Q: What does DFT-r2SCAN give for tetragonal Pd$_{7}$SnBi$_{2}$As$_{2}$ [I4/mmm]?
A: The ε″ (interband, 0.5 eV) is 62, the ε″ (interband, 0.75 eV) is 44, the ε″ (interband, 1 eV) is 43, the ε″ (interband, 1.25 eV) is 49, the ε″ (interband, 1.5 eV) is 41 and the ε″ (interband, 2 eV) is 23.

Task: estimate the DFT-r2SCAN result for Ba2Pt3CuGe4 [P-4m2].
Answer: bandwidth of hyperbolic dispersion 0.00 eV and average imaginary part of the interband relative permittivity (800–2500 nm) 34

Task: estimate the r2SCAN+U result for monoclinic Sr$_{2}$GdWO$_{6}$ [C2/m].
Answer: electron effective mass 0.92 mₑ

Task: estimate the r2SCAN+U+rVV10 result for monoclinic CoC$_{4}$O$_{4}$·6H$_{2}$O [P2$_{1}$/c].
Answer: average Bader volume of Co 9.3 Å³, average Bader volume of H 1.6 Å³, average Bader volume of C 8.6 Å³ and average Bader volume of O 16.2 Å³